First-principles data

Ca2PdAgP2 [P-6m2, #187] was studied in MACE-MPA-0 (machine-learned potential), where its G_Hill equals 30.92 GPa, its aggregate Young's modulus Y (VRH) equals 80.72 GPa, its C11 equals 141.8 GPa, its C12 equals 75.78 GPa, its C13 equals 43.65 GPa and its C33 equals 70.70 GPa.
Sc4HfAg [P4/mmm] was studied in PET-OMat-S (machine-learned potential), where its G_Hill equals 27.18 GPa, its aggregate Young's modulus Y (VRH) equals 71.56 GPa, its C11 equals 99.24 GPa, its C12 equals 38.92 GPa, its C13 equals 55.60 GPa and its C33 equals 86.06 GPa.
Within N12, Cd2Hg2SeTe3 [Pmm2] is found to have a G_Hill of 14.40 GPa, an aggregate Young's modulus Y (VRH) of 38.52 GPa, a Hill-averaged Poisson ratio of 0.338, an isotropic aggregate VP of 2.952 km/s, a speed of sound (shear waves, polycrystal) of 1.461 km/s and a Debye temperature ΘD from the average sound velocity of 151.5 K.
Within DFT (PBEsol), Sc5GaN6 [Pmmm, #47] is found to have a G_Hill of 147.6 GPa, an aggregate Young's modulus Y (VRH) of 359.8 GPa, a Hill-averaged Poisson ratio of 0.218, an isotropic aggregate VP of 9.231 km/s and a speed of sound (shear waves, polycrystal) of 5.540 km/s.